With r²SCAN+U+rVV10, we obtain for Rb3CrF6 [Fm-3m] (remark: the magnetic order is undecided) a magnetic moment per atom of 0.3 μB per atom.
Calculations on BaSr(CO3)2 [Pmn21] with r2SCAN meta-GGA yield a magnetic moment per atom of 0.0 μB per atom.
With r²SCAN+rVV10, we obtain for Ca3Rh5As [R-3m] a magnetic moment per atom of 0.0 μB per atom.
Calculations on Th2MgC2Cl2 [R-3m] with r²SCAN+rVV10 yield a magnetic moment per atom of 0.0 μB per atom.
Calculations on Sr2Zn2O(BO3)2 [P-3] with r²SCAN+rVV10 yield a magnetic moment per atom of 0.0 μB per atom.
With r2SCAN meta-GGA, we obtain for EuMnO2 [P4/mmm] a magnetic moment per atom of 0.8 μB per atom.
Calculations on Cs2CaSi4 [P21/m] with r2SCAN meta-GGA yield a magnetic moment per atom of 0.0 μB per atom.
With r2SCAN meta-GGA, we obtain for LaAcNiO4 [Cmc21] a magnetic moment per atom of 0.0 μB per atom.